Calculations on Hg3 K6 O1 (C2/m, monoclinic) with rev-vdW-DF2 yield a density of states within about 0.2 eV of the Fermi energy of 0.522 states/eV per atom.

Calculations on MgLu3N (Pm-3m) with WC yield a density of states within about 0.2 eV of the Fermi energy of 1.080 states/eV per atom.

With optB86b-vdW, we obtain for TiS2 (titanium disulfide) (P42/mnm, tetragonal) (at 6 GPa) a density of states within about 0.2 eV of the Fermi energy of 0.153 states/eV per atom.

With BEEF-vdW, we obtain for CaAlLaAg (P4mm) (on the lattice of CaMgLaAg) (remark: doubtful) a density of states within about 0.2 eV of the Fermi energy of 0.715 states/eV per atom and a Fermi-surface average of vF of 2.538 10⁵ m/s.